Calculated properties

| Crystal | Space group | Case | Theory | Electron affinity [eV] |
|---|---|---|---|---|
| Bi2AuAgSr2 | P-6m2, hexagonal | (11-20) face, t_film = 4.9 Å | PBE+D4 | 3.24 |
| Ga2InAs3 | Imm2, orthorhombic | (100) face, t_film = 8.1 Å | DFT (LDA) | 4.19 |